DFT results

- NaAlHfO4 (I-4): MACE-MPA-0 (machine-learned potential) cell volume per atom 17 Å³/atom